Computed values

With ωB97X-D3(BJ), we obtain for the gas-phase formation of Cu(CH3) and Al(CH3)2I from CuI and Al(CH3)3 via ligand exchange a d(Cu–C) of the new bond in the first product of 1.91 Å, a first-product Mayer bond order for the newly created Cu–C bond of 1.11, a Hirshfeld atomic charge of copper in product 1 of 0.27 e, an Al-I bond length in the second product (bond formed by the reaction) of 2.47 Å, a Mayer bond order of the second product's new aluminum–iodine bond of 1.13 and a Hirshfeld charge at the Al center of the second product of 0.53 e.
Calculations on LaAlO3 with the perovskite structure (stress-free, space group Imma, pseudocubic axes a ≤ b ≤ c) with DFT-LDA (remark: this method missed its lab check) yield an a-axis length of 3.740 Å, a b lattice parameter of 3.753 Å, a length of lattice vector c of 3.753 Å and a unit-cell volume per formula unit (V/Z) of 52.67 Å³.
With GGA-PBEsol, we obtain for Co at the Ti position in rocksalt TiN (Fm-3m) (remark: not checked against measurements) a relaxation volume of -1.0 Å³, a site-projected magnetic moment at the solute, μ_solute of 1.9 Bohr magnetons, a change in total magnetic moment due to the defect of 2.4 Bohr magnetons, a strain derivative of the formation energy under tensile biaxial strain in the (001) plane of 30 meV/% and a strain derivative of the defect formation energy under uniaxial tension along [100] of 13 meV/%.
Calculations on Sc at the Σ5 (210)[001] symmetric tilt grain boundary in fcc Ir (one solute atom per 0.83 nm²) with GGA-PBEsol (remark: the same calculation in r2SCAN missed its lab check) yield a solute segregation energy to the lowest-energy site from a substitutional site in bulk Ir (negative if bound) of -0.81 eV.
Calculations on CO on S's site in free-standing monolayer 2H-MoS2 with r2SCAN+rVV10 (remark: a lower bound, as the guest's own compounds aren't counted; not checked against measurements) yield an E_form (neutral), Mo-rich, C from graphite and O from O2(g) of -0.24 eV and an E_form (neutral), S-rich, C from graphite and O from O2(g) of 1.15 eV.
With r²SCAN, we obtain for In on Hf's site in HfSiO4 (I41/amd) a Bader charge on In for defect charge state q = -1 of 2.13 e.
Calculations on a shorted capacitor of wurtzite AlN (0001) between SrO-ended SrVO3(001) electrodes (8 cation planes thick, cubic perovskite SrVO3 strained to fit the film, single domain) with PBEsol on r2SCAN+rVV10 geometries (remark: the same calculation in r2SCAN+rVV10 missed its lab check; an electrode reconstructed; an interface reacted; sensitive to spin; a band edge is near the Fermi level in r2SCAN+rVV10, so carriers may spill into the film; includes any change in the interface's bonding) yield an n-type Schottky barrier for P away from the electrode relative to P toward it of 3.99 eV.
With r2SCAN+rVV10, we obtain for a (210) slab in vacuum with 9 cation layers cleaved from bulk rock-salt MgO (space group Fm-3m) (zero adsorbate coverage) (remark: not checked against measurements; the k-mesh can miss a band edge) an electron affinity from the bulk CBM, averaged over both surfaces of -0.11 eV.
With CCSD(T)//ωB97X-D3(BJ), we obtain for the gas-phase dissociative ionization e⁻ + AsBr → As + Br⁺ + 2 e⁻ (remark: not checked against measurements) a thermochemical threshold at 0 K of 14.13 eV.
Calculations on F at the Ge position in ordered Ge0.25Si0.75 (P-4m2) (alloy with ordered site occupancies, growth conditions best suited to forming the defect, μ_F − μ_F(elemental) = -4.24 eV, μ_Ge − μ_Ge(elemental) = 0 eV) with r2SCAN with HSE06 band edges (remark: not checked against measurements) yield a formation energy at the VBM for charge state +1 of 3.63 eV, a formation energy at the VBM for charge state 0 of 3.93 eV, a formation energy at the VBM for charge state -1 of 4.76 eV and a ΔH_f (E_F = E_VBM + E_g/2) of 3.93 eV.
With r²SCAN, we obtain for O at the Σ5 (001) twist grain boundary in fcc Cu (one solute atom per 0.64 nm²) (remark: not checked against measurements) an E_seg^FS (interstitial site in bulk Cu → most stable site on either fracture surface, negative = bound) of -2.30 eV.
With LAK on r2SCAN geometries, we obtain for an O atom (bonded to 1 In and 2 Ga; 3.43 Å from the defect) at interstitial H (charge -1; as H on metal; nearest metals In at 1.8 Å, In at 1.9 Å, Ga at 2.7 Å, Ga at 3.2 Å and In at 3.4 Å) in In-Ga-Zn oxide (amorphous, 2:2:1 metal atomic ratio) (remark: such values missed their lab check; a learned potential made the glass; usually not the lowest form at this charge) a ¹⁷O NMR quadrupolar coupling parameter C_Q of 4.86 MHz.
Calculations on NH3 adsorbed on AlN(10-10), with one OH on each top Al and one H on each top N (coverage 1.08 per nm², intact) with r2SCAN+rVV10 (remark: not checked against measurements; the surface is metastable, as it has a lower form) yield an adsorption energy, negative when adsorption is favourable of -0.49 eV.
Calculations on adsorbed CF2 on hydroxylated hexagonal-phase La2O3(0001) with a hydroxyl density of 10.0 OH nm⁻² (molecular adsorption, coverage 0.83 nm⁻²) with r2SCAN+rVV10 (remark: one of several forms of this termination; the surface is metastable, as it has a lower form; at best metastable, as a reacted form is lower in r2SCAN+rVV10; a bond of the surface opens) yield a d_min(C_ads-La_surf) of 2.83 Å, a d_min(C_ads-O_surf) of 1.41 Å, a shortest hydrogen bond donated by surface O-H groups, H···F distance of 2.10 Å and a largest change in C-F bond length on adsorption of 0.133 Å.
Calculations on an isolated pair of neutral C and Rb atoms (lowest electronic state found, relative to the separate atoms) with scalar-relativistic LDA (remark: not checked against measurements) yield an interatomic potential at 0.125 Å of 10418.6 eV, an interatomic potential at 0.15 Å of 7508.7 eV, an interatomic potential at 0.2 Å of 4335.0 eV, an interatomic potential at 0.25 Å of 2794.1 eV, an interatomic potential at 0.3 Å of 1906.3 eV and an interatomic potential at 0.35 Å of 1316.6 eV.
Calculations on a C atom (bonded to 3 H and C; one of 2 alike) of gaseous 3-hexyne (single molecule in vacuum) with r2SCAN+rVV10 yield a C–H bond length of 1.09 Å and a bond length d(C-C) of 1.53 Å.
Calculations on the reaction O-H* + HfCl4 → O-HfCl3* + HCl at a full inhibitor layer of (dimethylamino)trimethylsilane (bound by SiMe3(NMe2) + H* → SiC3H9* + C2H7N; 3.4 per nm²) on amorphous InGaZnO4 surface with an OH density of 6.9 nm⁻² (1.16 nm² surface unit cell) with HSE06-D3(BJ)//r2SCAN+rVV10 (remark: not checked against measurements; a product has no bond to the surface, and might desorb; a surface atom is drawn up, over an unknown barrier; one patch of a glass that a learned potential made; the slab has a lower form) yield a ΔE_rxn (separated reactants → separated products) of 0.90 eV.
With r²SCAN, we obtain for C at the O position next to Mg at the Si position in alpha-quartz SiO2 (charge 0, C1 symmetry, atom: the defect's C, with 1 O and 1 Si as neighbours) (remark: the ground state's spin is unsure) a largest wavenumber from the one-atom partial Hessian (rest of the lattice frozen) of 1067 cm^-1, an Einstein-oscillator wavenumber ν̃_E for one atom vibrating along its second-stiffest axis in an otherwise rigid lattice of 419 cm^-1 and a lowest vibrational wavenumber from the single-atom partial Hessian (all other atoms frozen) of 281 cm^-1.
With HSE06 on r2SCAN+rVV10 geometries, we obtain for Ca and Hf co-doped wurtzite Al0.75Sc0.25N (2.08% and 2.08% of cation sites, respectively) (stress-free, single Al34Sc12HfCaN48 special quasirandom structure, collective polarization reversal through the hexagonal-BN-like intermediate) a theoretical bandgap (at the transition state) of 3.1 eV.
With HISS, we obtain for interstitial H near the a-Al2O3/a-InGa3Zn2O8 interface (host a-Al2O3, depth from interface 2: 2.4 Å, bonded neighbors: 1 O at q = +1, 2 Al at q = -1) (remark: one site in one model; a metastable level in HSE06; the same calculation in HSE06 missed its lab check) a (0/-1) charge transition level above the a-InGa3Zn2O8 VBM of 2.87 eV.
With r2SCAN + one-dimensional multiphonon theory with HSE06 coupling, we obtain for Se at the O position in monoclinic HfO2 (3-fold Hf-coordinated O site, mean distance 2.08 Å, total magnetic moment 1 μB for q = +1 and 0 μB for q = 0) (remark: it has rearranged away from the named sites; one charge is never the lowest (negative U); from an extrapolated curve; other routes probably dominate; such values missed their lab check badly, and real capture can be far faster) an electron capture cross section by direct multiphonon emission at room temperature for the defect in charge state +1 of 6.3e-23 cm².
With DD-PBE0 on r2SCAN geometries, we obtain for an extra Ru atom in amorphous SiO2 with one OH group to six Si (charge 0, mean over cells' lowest sites) (remark: not checked against measurements; the glass is a bond-switching model) an insertion energy relative to an isolated Ru atom of -1.17 eV.
Calculations on the reaction [FeF2(H2O)4] ⇌ [FeF2(OH)(H2O)]⁻ + 2 H2O + H⁺ in aqueous solution with ωB97M-V/SMD//B3LYP-D4 with no outer waters and a literature proton hydration energy (remark: this method missed its lab check; the method's mean absolute error on like measurements is 4.1 log units) yield a pK_a at 25 °C of 13.1 and a standard reaction free energy ΔG° at 25 °C of 75.0 kJ/mol.
Calculations on the neutral Zr vacancy in ZrN (Fm-3m) with r²SCAN (remark: not checked against measurements) yield a formation energy referenced to bulk Zr of 2.62 eV.
With r2SCAN-D4//ωB97X-D3(BJ), we obtain for the gas-phase ion-pair formation e⁻ + AlMe(OtBu) → Al(OtBu)⁺ + CH3⁻ + e⁻ (remark: not checked against measurements) a thermochemical threshold at 0 K of 9.85 eV.
Calculations on defect complex of an oxygen vacancy and an added nitrogen atom near the a-HfO2/a-InGaZn4O7 heterointerface (a-InGaZn4O7 side of interface 1, d = 2.7 Å) with TASK (remark: one site in one model; includes a wider rearrangement of the stack; the same calculation in HSE06 missed its lab check) yield a (+3/+2) charge transition level above the a-InGaZn4O7 VBM of 1.01 eV.
Calculations on the gas-phase dissociative electron attachment e⁻ + Te(OH)(OiPr) → Te(OH)⁻ + OiPr with B2GP-PLYP-D3(BJ)//ωB97X-D3(BJ) (remark: not checked against measurements) yield a thermochemical threshold at 0 K of 0.75 eV.
Calculations on a N self-interstitial in beta-Si3N4 (net magnetization 1 μB (q = -2), 0 μB (q = -3), metastable geometry for q = -2) with HSE06 + one-dimensional multiphonon theory (remark: one charge is never the lowest (negative U); an unsure charge correction; from an extrapolated curve; other routes probably dominate; such values missed their lab check badly, and real capture can be far faster) yield a hole capture cross section by direct multiphonon emission at room temperature for the defect in charge state -3 of 4.1e-17 cm², a hole capture cross section by direct multiphonon emission at 150 K for the defect in charge state -3 of 5e-17 cm², a hole capture cross section by direct multiphonon emission at 450 K for the defect in charge state -3 of 5.6e-17 cm², a direct multiphonon rate coefficient for hole capture at room temperature into the defect with initial charge q = -3 of 4.7e-10 cm³/s and an activation energy of the hole capture cross section near 300 K for charge state -3 of 0.01 eV.
Calculations on Ru(C2H5)F4* → Ru(C2H4)F4* + H* on the Al-terminated RuAl(100) surface with optB88-vdW//rev-vdW-DF2 (remark: the same calculation in rev-vdW-DF2 missed its lab check) yield an activation energy (E_a) relative to the adsorbed reactant state of 2.31 eV.
Calculations on a Mo interstitial in wurtzite ZnO (P63mc) with r²SCAN (remark: the guest may have taken a host atom's site; this charge state isn't settled) yield a minimum Mo–O interatomic distance in charge state +6 of 1.79 Å, a minimum Mo–O interatomic distance in charge state +5 of 1.83 Å and a minimum Mo–O interatomic distance in charge state +4 of 1.89 Å.
With r2SCAN molecular dynamics, we obtain for one impact of a neutral 15 eV He atom on clean (100) surface of tungsten (incident along the normal, on a line that passes 1.18 Å from W at the top and 1.79 Å from W at the top, slab at 0 K) (remark: one trajectory, not a mean) a peak depth of the impinging He relative to the slab's highest atom (negative on the vacuum side) of 0.51 Å, a smallest projectile–W internuclear distance during the collision of 1.33 Å and a highest single-atom tungsten recoil energy in the target of 0.45 eV.
With PBE0-D3(BJ)//ωB97X-D3(BJ), we obtain for the product complex of the gas-phase ligand exchange Ga(CH3)3 + AlH3 → GaH(CH3)2 + AlH2(CH3) (singlet) (remark: not checked against measurements) an enthalpy relative to the separated reactants at 298 K of -145.3 kJ/mol.